r²SCAN predicts that Ti4GeSe8 (space group R-3m) has a net magnetization of 0.073 T and a spin polarisation at the Fermi level of 73 %.
r²SCAN+U gives BaLa2Co3O9 (space group P-3, #147) a net magnetization of 0.33 T and a spin polarisation at the Fermi level of 77 %.
r²SCAN+U gives Cs2CuNi3F12 (space group R-3m) a net magnetization of 0.13 T and a spin polarisation at the Fermi level of 100 %.
r²SCAN+U predicts that CeU4O10 (space group R-3m, #166) has a net magnetization of 0.45 T and a spin polarisation at the Fermi level of 100 %.
r²SCAN+U predicts that Sr5Ca3Mn7TiO24 (space group Cm, #8) has a net magnetization of 0.081 T.
r²SCAN gives Ti5P3 (space group P6_3/mcm, #193) a net magnetization of 0.10 T and a spin polarisation at the Fermi level of 22 %.
r²SCAN predicts that TiMnCo2Rh2Al2 (space group P-4m2, #115) has a net magnetization of 0.56 T and a spin polarisation at the Fermi level of 88 %.
r²SCAN predicts that CoNiSi (space group Pnma) has a net magnetization of 0.23 T and a spin polarisation at the Fermi level of -37 %.